| Formula | Case | Method | Remark | Result |
|---|---|---|---|---|
| α-quartz SiO2(0001) with 9.7 geminal silanols per nm² | ordered monolayer of the aminosilane C8H21NSi (O-H* + R-SiMe2(NMe2) → O-SiMe2R* + HNMe2, R = butyl), 2.44 molecules per nm², 2 per cell | BEEF-vdW on rev-vdW-DF2 geometries | not checked against measurements | reaction energy per molecule (from the uncoated surface and the gas, negative if favourable) -0.79 eV |
| clean α-Al2O3(0001) surface | ordered monolayer of the alcohol C12H26O (R-OH → RO* + H*, R = dodecyl, H* on a surface anion), 2.56 molecules per nm², 1 per cell | BEEF-vdW on rev-vdW-DF2 geometries | not checked against measurements | reaction energy per molecule (from the uncoated surface and the gas, negative if favourable) -2.32 eV |
| bare Co(0001) | ordered monolayer of the phosphonic acid C8H19O3P (R-PO(OH)2 → RPO3* + H2, R = octyl), 3.81 molecules per nm², 1 per cell | optB88-vdW on rev-vdW-DF2 geometries | not checked against measurements | reaction energy per molecule (from the uncoated surface and the gas, negative if favourable) -1.88 eV |
| pristine Ru(0001) | ordered monolayer of the carboxylic acid C11H5F17O2 (R-COOH → RCOO* + ½ H2, R = 1H,1H,2H,2H-perfluorodecyl), 2.65 molecules per nm², 1 per cell | BEEF-vdW on rev-vdW-DF2 geometries | not checked against measurements | reaction energy per molecule (from the uncoated surface and the gas, negative if favourable) -1.89 eV; work function of the uncoated surface 5.24 eV |
| pristine Cu(111) | ordered monolayer of the phosphonic acid C11H26NO3P (R-PO(OH)2 → RPO3H* + ½ H2, R = 11-aminoundecyl), 3.64 molecules per nm², 1 per cell | BEEF-vdW on rev-vdW-DF2 geometries | not checked against measurements | reaction energy per molecule (from the uncoated surface and the gas, negative if favourable) -1.48 eV; work function of the uncoated surface 4.99 eV |
| bare (101)-oriented anatase TiO2 substrate | ordered monolayer of the carboxylic acid C7H6O2 (R-COOH → RCOO* + H*, R = phenyl, H* on a surface anion), 2.58 molecules per nm², 1 per cell | optB88-vdW on rev-vdW-DF2 geometries | not checked against measurements | reaction energy per molecule (from the uncoated surface and the gas, negative if favourable) -1.76 eV |
| pristine Mo(110) | ordered monolayer of the phosphonic acid C11H25O3P (R-PO(OH)2 → RPO3H* + ½ H2, R = undecyl), 4.09 molecules per nm², 2 per cell | r2SCAN+rVV10 on rev-vdW-DF2 geometries | not checked against measurements | reaction energy per molecule (from the uncoated surface and the gas, negative if favourable) -3.81 eV; work function of the uncoated surface 4.77 eV |
| bare rutile SnO2(110) | ordered monolayer of the thiol C12H26S (R-SH → RS* + H*, R = dodecyl, H* on a surface anion), 3.11 molecules per nm², 2 per cell | rev-vdW-DF2 | not checked against measurements; sensitive to the slab's thickness | reaction energy per molecule (from the uncoated surface and the gas, negative if favourable) -2.71 eV; reaction energy per area (from the uncoated surface and the gas, negative if favourable) -8.4 eV/nm² |